pyrite-type Ir3Te8 (R-3, rhombohedral), Se_Te defect (4-fold site), 1/32 substitution by r2SCAN+SOC (remark: doubtful: it includes the strain energy of another functional's geometry) → substitution energy 0.2 eV
Hf6 In2 Ru1 (P-62m, hexagonal), Ga_In defect, 1/6 substitution by HSE06 → substitution energy -0.5 eV
Al1 Ba2 Li1 S4 (P21/m, monoclinic), Cl_S defect (site 1 of 3), 1/16 substitution by PBEsol → substitution energy 0.7 eV
Ca1 Mg6 Y1 (P4/mmm, tetragonal), Li_Mg defect (site 1 of 2), 1/24 substitution by WC (remark: doubtful: it includes the strain energy of another functional's geometry) → substitution energy 0.3 eV
Hg1 Mg1 P4 Sn2 (I-4, tetragonal), Se_P defect, 1/16 substitution by HSE06 (remark: doubtful: it includes the strain energy of another functional's geometry) → substitution energy 0.2 eV
Bi2 Ru1 Zr6 (P31m, trigonal), Hf_Zr defect (14-fold site), 1/18 substitution by OFR2 (remark: doubtful: it includes the strain energy of another functional's geometry) → substitution energy 0.1 eV
Mg2Hf2Pt3 (R-3m), Ta substituting for Hf, 1 in 8 by MS-B86bl (remark: doubtful: it includes the strain energy of another functional's geometry) → substitution energy 1.6 eV
Ga4 In2 S3 Te3, Sb_Te defect (next to 3 Ga) in a sheet, 1/9 substitution by PET-MAD-S 1.6 (machine-learned potential) → substitution energy 0.9 eV
Ga4 Ir2 Sr3 (C2/m, monoclinic), Ba_Sr defect (15-fold site), 1/12 substitution by r2SCAN → substitution energy 0.4 eV
delafossite CuInO2 (R-3m), Y substituting for In, 1 in 7 by BEEF-vdW (remark: doubtful: it includes the strain energy of another functional's geometry) → substitution energy -4.9 eV
Pd1 Pt2 Rh1 Sc4 (R-3m, rhombohedral), Al_Pt defect, 1/8 substitution by PET-OMat-S (machine-learned potential) → substitution energy 1.7 eV
Sc4Al3N7 (C2/m), Ge substituting for Al (site 1 of 2), 1 in 9 by r2SCAN+SOC → substitution energy 3.9 eV